First-principles data

DD-RSH-CAM gives alpha-TeO2 (P41212) (+2% biaxial strain in the (001) plane) a strong-absorption edge at α = 10 × 10⁴ cm⁻¹ of 5.063 eV, a reflectivity R(λ = 589 nm) of 13.46 %, an index of refraction n for 589 nm light of 2.159, an optical extinction coefficient at a wavelength of 589 nm of 0.000, an index of refraction n for 193 nm light of 2.677 and an optical extinction coefficient at a wavelength of 193 nm of 1.266. In the lab, unstrained TeO2 (P41212) shows a refractive index of 2.27 (at 633 nm).

r²SCAN predicts that Pd2PtZn2O8 (C2/m) has a strong-absorption edge at α = 10 × 10⁴ cm⁻¹ of 1.951 eV, a reflectivity R(λ = 589 nm) of 31.62 %, an index of refraction n for 589 nm light of 3.430, an optical extinction coefficient at a wavelength of 589 nm of 0.664 and an index of refraction n for 193 nm light of 1.070.

r²SCAN predicts that tetragonal MgCa2Si2O7 (P-42_1m) has a strong-absorption edge at α = 10 × 10⁴ cm⁻¹ of 6.557 eV, a reflectivity R(λ = 589 nm) of 6.385 %, an index of refraction n for 589 nm light of 1.676, an optical extinction coefficient at a wavelength of 589 nm of 0.000, an index of refraction n for 193 nm light of 2.009 and an optical extinction coefficient at a wavelength of 193 nm of 0.123. Experimentally, it has a refractive index of 1.63 (akermanite, at 589 nm, single value for birefringent crystal).

mTASK predicts that trigonal Bi2GeN2O2 (P-3m1) has a strong-absorption edge at α = 10 × 10⁴ cm⁻¹ of 3.122 eV, a reflectivity R(λ = 589 nm) of 21.98 %, an index of refraction n for 589 nm light of 2.765, an optical extinction coefficient at a wavelength of 589 nm of 0.021, an index of refraction n for 193 nm light of 1.878 and an optical extinction coefficient at a wavelength of 193 nm of 1.634.

PBEsol gives monoclinic BaTeF6 (C2) a strong-absorption edge at α = 10 × 10⁴ cm⁻¹ of 4.605 eV, a reflectivity R(λ = 589 nm) of 7.116 %, an index of refraction n for 589 nm light of 1.728, an optical extinction coefficient at a wavelength of 589 nm of 0.000 and an index of refraction n for 193 nm light of 1.846.

r²SCAN gives rhombohedral TiSnO3 (R-3c) a strong-absorption edge at α = 10 × 10⁴ cm⁻¹ of 2.442 eV, a reflectivity R(λ = 589 nm) of 30.06 %, an index of refraction n for 589 nm light of 3.422 and an optical extinction coefficient at a wavelength of 589 nm of 0.124.

TASK gives pyrite-type GeN2 (Pa-3) a strong-absorption edge at α = 10 × 10⁴ cm⁻¹ of 4.502 eV, a reflectivity R(λ = 589 nm) of 18.23 %, an index of refraction n for 589 nm light of 2.490, an optical extinction coefficient at a wavelength of 589 nm of 0.000, an index of refraction n for 193 nm light of 3.417 and an optical extinction coefficient at a wavelength of 193 nm of 0.786.

r²SCAN gives ZnGeO3 ilmenite ((11-20) biaxial strain, ε = -2.25%) a strong-absorption edge at α = 10 × 10⁴ cm⁻¹ of 4.886 eV, a reflectivity R(λ = 589 nm) of 11.06 %, an index of refraction n for 589 nm light of 1.997, an optical extinction coefficient at a wavelength of 589 nm of 0.000, an index of refraction n for 193 nm light of 2.281 and an optical extinction coefficient at a wavelength of 193 nm of 0.335.

r²SCAN predicts that orthorhombic Au2SrGeS4 (I222) has a strong-absorption edge at α = 10 × 10⁴ cm⁻¹ of 2.779 eV, a reflectivity R(λ = 589 nm) of 22.65 %, an index of refraction n for 589 nm light of 2.816, an optical extinction coefficient at a wavelength of 589 nm of 0.028, an index of refraction n for 193 nm light of 2.291 and an optical extinction coefficient at a wavelength of 193 nm of 1.633.

HSE06 predicts that tetragonal Mo2CdCaO8 (I-4) (same cell size and shape as SrCaMo2O8) has a strong-absorption edge at α = 10 × 10⁴ cm⁻¹ of 5.106 eV, a reflectivity R(λ = 589 nm) of 12.80 %, an index of refraction n for 589 nm light of 2.115, an optical extinction coefficient at a wavelength of 589 nm of 0.000, an index of refraction n for 193 nm light of 2.064 and an optical extinction coefficient at a wavelength of 193 nm of 1.169.

r2SCANh predicts that triclinic SnLi4SiS6 (P1) (+4.5% uniaxial strain parallel to [100]) has a strong-absorption edge at α = 10 × 10⁴ cm⁻¹ of 3.678 eV, a reflectivity R(λ = 589 nm) of 13.98 %, an index of refraction n for 589 nm light of 2.194, an optical extinction coefficient at a wavelength of 589 nm of 0.000, an index of refraction n for 193 nm light of 2.575 and an optical extinction coefficient at a wavelength of 193 nm of 1.141.

HSE06 gives filled β-cristobalite-type TaCsN2 a strong-absorption edge at α = 10 × 10⁴ cm⁻¹ of 3.269 eV, a reflectivity R(λ = 589 nm) of 17.25 %, an index of refraction n for 589 nm light of 2.421, an optical extinction coefficient at a wavelength of 589 nm of 0.000, an index of refraction n for 193 nm light of 1.726 and an optical extinction coefficient at a wavelength of 193 nm of 0.564.

PBEsol gives BaAgAsO4 (P-42c) (on the lattice of BaAgPO4) a strong-absorption edge at α = 10 × 10⁴ cm⁻¹ of 4.727 eV, a reflectivity R(λ = 589 nm) of 10.83 %, an index of refraction n for 589 nm light of 1.979, an optical extinction coefficient at a wavelength of 589 nm of 0.052, an index of refraction n for 193 nm light of 2.088 and an optical extinction coefficient at a wavelength of 193 nm of 0.835.

PBEsol predicts that Ni2GeO4 (Fd-3m) (at 5 GPa) has a strong-absorption edge at α = 10 × 10⁴ cm⁻¹ of 1.194 eV, a reflectivity R(λ = 589 nm) of 18.95 %, an index of refraction n for 589 nm light of 2.278, an optical extinction coefficient at a wavelength of 589 nm of 0.705, an index of refraction n for 193 nm light of 1.448 and an optical extinction coefficient at a wavelength of 193 nm of 1.156.

PBEsol predicts that SrBF5 (Pmn21) has a strong-absorption edge at α = 10 × 10⁴ cm⁻¹ of 8.713 eV, a reflectivity R(λ = 589 nm) of 3.919 %, an index of refraction n for 589 nm light of 1.494, an optical extinction coefficient at a wavelength of 589 nm of 0.000, an index of refraction n for 193 nm light of 1.600 and an optical extinction coefficient at a wavelength of 193 nm of 0.000.

r²SCAN predicts that monoclinic Nb2Mg3O8 (C2/m) (-2% uniaxial strain parallel to [100]) has a strong-absorption edge at α = 10 × 10⁴ cm⁻¹ of 5.277 eV, a reflectivity R(λ = 589 nm) of 11.43 %, an index of refraction n for 589 nm light of 2.021, an optical extinction coefficient at a wavelength of 589 nm of 0.000, an index of refraction n for 193 nm light of 2.300 and an optical extinction coefficient at a wavelength of 193 nm of 1.051.

evGW@r2SCAN gives Zn3S2Se (P63mc) (at 2 GPa) a strong-absorption edge at α = 10 × 10⁴ cm⁻¹ of 4.974 eV, a reflectivity R(λ = 589 nm) of 15.98 %, an index of refraction n for 589 nm light of 2.332, an optical extinction coefficient at a wavelength of 589 nm of 0.000, an index of refraction n for 193 nm light of 3.317 and an optical extinction coefficient at a wavelength of 193 nm of 1.345.

HSE06 gives rhombohedral ScKC2O6 (R-3) a strong-absorption edge at α = 10 × 10⁴ cm⁻¹ of 6.683 eV, a reflectivity R(λ = 589 nm) of 5.923 %, an index of refraction n for 589 nm light of 1.643, an optical extinction coefficient at a wavelength of 589 nm of 0.000, an index of refraction n for 193 nm light of 2.037 and an optical extinction coefficient at a wavelength of 193 nm of 0.059.

r²SCAN predicts that β-GaCuO2 (-1.6% uniaxial strain parallel to [001]) has a strong-absorption edge at α = 10 × 10⁴ cm⁻¹ of 2.342 eV, a reflectivity R(λ = 589 nm) of 16.11 %, an index of refraction n for 589 nm light of 2.251, an optical extinction coefficient at a wavelength of 589 nm of 0.405, an index of refraction n for 193 nm light of 1.904 and an optical extinction coefficient at a wavelength of 193 nm of 0.699.

GW (G₀W₀@r2SCAN) gives CsMg3ZnPAs2 (Pmm2) (-0.5% biaxial strain in the (010) plane) a strong-absorption edge at α = 10 × 10⁴ cm⁻¹ of 3.151 eV, a reflectivity R(λ = 589 nm) of 24.43 %, an index of refraction n for 589 nm light of 2.954, an optical extinction coefficient at a wavelength of 589 nm of 0.029, an index of refraction n for 193 nm light of 1.477 and an optical extinction coefficient at a wavelength of 193 nm of 2.328.

evGW@r2SCAN gives perovskite MgGeO3 (Pnma) a strong-absorption edge at α = 10 × 10⁴ cm⁻¹ of 6.842 eV, a reflectivity R(λ = 589 nm) of 7.841 %, an index of refraction n for 589 nm light of 1.778, an optical extinction coefficient at a wavelength of 589 nm of 0.000, an index of refraction n for 193 nm light of 2.097 and an optical extinction coefficient at a wavelength of 193 nm of 0.029. When MgGeO3 (phase not stated) is measured, the refractive index is 1.759 (at 589 nm, greatest principal value).

TASK predicts that orthorhombic ReTaTe4 (Pmmn) has a strong-absorption edge at α = 10 × 10⁴ cm⁻¹ of 1.167 eV, a reflectivity R(λ = 589 nm) of 38.67 %, an index of refraction n for 589 nm light of 4.126, an optical extinction coefficient at a wavelength of 589 nm of 0.797, an index of refraction n for 193 nm light of 1.675 and an optical extinction coefficient at a wavelength of 193 nm of 2.261.

HSE06 predicts that monoclinic Ga2F3 (C2/m) has a strong-absorption edge at α = 10 × 10⁴ cm⁻¹ of 3.954 eV, a reflectivity R(λ = 589 nm) of 11.74 %, an index of refraction n for 589 nm light of 2.043, an optical extinction coefficient at a wavelength of 589 nm of 0.000, an index of refraction n for 193 nm light of 1.563 and an optical extinction coefficient at a wavelength of 193 nm of 0.676.

HSE06 gives tetragonal GaNaTe2 (P-4m2) a strong-absorption edge at α = 10 × 10⁴ cm⁻¹ of 3.026 eV, a reflectivity R(λ = 589 nm) of 20.48 %, an index of refraction n for 589 nm light of 2.640, an optical extinction coefficient at a wavelength of 589 nm of 0.174, an index of refraction n for 193 nm light of 2.108 and an optical extinction coefficient at a wavelength of 193 nm of 1.946.